DFT results

compound	symmetry	system	functional	Sr–host binding energy for a single guest atom [eV]	volume change on inserting one Sr atom [Å3]	change in total magnetic moment of the cell on adding one Sr atom [Bohr magnetons]
Co$_3$OsSb$_{12}$	R-3, rhombohedral	Sr$_{\mathrm{i}}$ center	r²SCAN	2.38	10.4	0.95